Within HSE06+D3, arsenic triselenide (P-3m1) (+2.4% biaxial strain in the (0001) plane) is found to have a (0001) out-of-plane strain of -1.603 %.

ordered Sc0.25In0.25Al0.5N (R3m) (+1% biaxial strain in the (0001) plane) was studied in DFT (r2SCAN), where its (0001) out-of-plane strain equals -0.354 %.

GaAl3BP5 (R3m) (-2% biaxial strain in the (0001) plane) was studied in DFT (r2SCAN), where its (0001) out-of-plane strain equals 0.931 %.

Within DFT (r2SCAN), MgCdHg4Te6 (P3m1) (+1.5% biaxial strain in the (0001) plane) is found to have a (0001) out-of-plane strain of -1.234 %.

Pb5SnS5Se (P3m1) (+2.4% biaxial strain in the (0001) plane) was studied in DFT (r2SCAN), where its (0001) out-of-plane strain equals -2.496 %.

PtPd2 (P-3m1) (+2% biaxial strain in the (0001) plane) was studied in DFT (r2SCAN), where its (0001) out-of-plane strain equals -2.045 %.

Sc2CF2 (R-3m) (+1.5% biaxial strain in the (0001) plane) was studied in HSE06+D3, where its (0001) out-of-plane strain equals -0.727 %.

In3GaAl2N6 (P3m1) (+2.4% biaxial strain in the (0001) plane) was studied in hybrid DFT (HSE06), where its (0001) out-of-plane strain equals -1.458 %.

Within DFT (r2SCAN), Mg5ZnO6 (R32) (-0.5% biaxial strain in the (0001) plane) is found to have a (0001) out-of-plane strain of 0.361 %.

Within DFT-PBEsol, CaZn2P2 (P-3m1) (+1.5% biaxial strain in the (0001) plane) is found to have a (0001) out-of-plane strain of -0.847 %.

MgCaO2 (R-3m) (-0.8% biaxial strain in the (0001) plane) was studied in DFT (r2SCAN), where its (0001) out-of-plane strain equals 0.374 %.

Within r²SCAN+D3(BJ), ordered TlGaSe1.5Te0.5 (R3m) (+1.6% biaxial strain in the (0001) plane) is found to have a (0001) out-of-plane strain of -1.220 %.

WMoS4 (P-6m2) (+3% biaxial strain in the (0001) plane) was studied in r²SCAN+D3(BJ), where its (0001) out-of-plane strain equals -1.049 %.

PdAu2Zn2 (R-3m) (-1% biaxial strain in the (0001) plane) was studied in DFT (r2SCAN), where its (0001) out-of-plane strain equals 1.311 %.

Pt5In (P-62m) (+0.8% biaxial strain in the (0001) plane) was studied in DFT (r2SCAN), where its (0001) out-of-plane strain equals -0.988 %.

In3Al2AsSb4 (R3m) (-1% biaxial strain in the (0001) plane) was studied in DFT (r2SCAN), where its (0001) out-of-plane strain equals 0.551 %.

Cd3HgSb4As4 (R3m) (+3% biaxial strain in the (0001) plane) was studied in DFT (r2SCAN), where its (0001) out-of-plane strain equals -1.755 %.

ordered CdS0.25Se0.75 (R3m) (-2% biaxial strain in the (0001) plane) was studied in hybrid DFT (HSE06), where its (0001) out-of-plane strain equals 1.690 %.

Within hybrid DFT (HSE06), ordered In0.6Al0.4P0.4As0.6 (R3m) (-1% biaxial strain in the (0001) plane) is found to have a (0001) out-of-plane strain of 0.549 %.

Na2TiTeO6 (R3) (-0.8% biaxial strain in the (0001) plane) was studied in hybrid DFT (HSE06), where its (0001) out-of-plane strain equals 0.459 %.

CaMn2As2 (P-3m1) (+2% biaxial strain in the (0001) plane) was studied in DFT (r2SCAN) (remark: not the ground state), where its (0001) out-of-plane strain equals -1.270 %.

SnPtS2Se2 (P-3m1) (+1% biaxial strain in the (0001) plane) was studied in r²SCAN+D3(BJ), where its (0001) out-of-plane strain equals -1.506 %.

Within hybrid DFT (HSE06), GaAl3BAs5 (R3m) (+1.5% biaxial strain in the (0001) plane) is found to have a (0001) out-of-plane strain of -0.659 %.

ordered In0.5Al0.5P0.5Sb0.5 (R3m) (-2.4% biaxial strain in the (0001) plane) was studied in DFT (r2SCAN), where its (0001) out-of-plane strain equals 1.286 %.

PdRuF6 (R-3) (-0.5% biaxial strain in the (0001) plane) was studied in DFT (r2SCAN), where its (0001) out-of-plane strain equals 0.458 %.

Within r²SCAN+rVV10, TiSnTe4 (P3m1) (-0.75% biaxial strain in the (0001) plane) is found to have a (0001) out-of-plane strain of 1.167 %.

HfZrPtS6 (P3m1) (+1.5% biaxial strain in the (0001) plane) was studied in r²SCAN+D3(BJ), where its (0001) out-of-plane strain equals -1.025 %.

Within DFT (r2SCAN), Rh2In2Sn (P-3m1) (+1.5% biaxial strain in the (0001) plane) is found to have a (0001) out-of-plane strain of -1.050 %.

GaAl2N3 (P3m1) (-1% biaxial strain in the (0001) plane) was studied in DFT (r2SCAN), where its (0001) out-of-plane strain equals 0.382 %.

MgZnS2 (R3m) (-4.5% biaxial strain in the (0001) plane) was studied in DFT (r2SCAN), where its (0001) out-of-plane strain equals 3.142 %.

Sn7Ge4Si (P3m1) (+2.4% biaxial strain in the (0001) plane) was studied in DFT (r2SCAN), where its (0001) out-of-plane strain equals -1.171 %.

HfSeH2 (R-3m) (-3% biaxial strain in the (0001) plane) was studied in HSE06+D3, where its (0001) out-of-plane strain equals 1.161 %.